DFT results

| Crystal | Space group | Case | Functional | Result |
|---|---|---|---|---|
| Na<sub>3</sub>LiWO<sub>5</sub> (sodium lithium tungsten oxide) | #2 | (001) surface plane, 14.1 Å film | r2SCAN+D3(BJ) | EA 1.04 eV |
| Pt9ZnIn2 | P4/mmm | Cd substituting for In, 1 in 4 | r2SCAN | density of electronic states g(E) within roughly 0.4 eV on either side of the Fermi level 0.726 states/eV per atom |